Computed values

In<sub>5</sub>Ba<sub>3</sub> in Cmcm by r2SCAN meta-GGA → bulk modulus K 32 GPa
lanthanum heptatantalate in P-6c2 by r2SCAN meta-GGA → bulk modulus K 201 GPa